Computed values

Formula & Space group & Theory & Effective electron mass in the a direction [m₀] & Electron effective mass along c [m₀] & b-axis electron effective mass [m₀] \\
\hline
RbBe$_{2}$AsH$_{2}$ & Cmcm, orthorhombic & DFT (r2SCAN) & 0.37 & 0.79 & 0.92 \\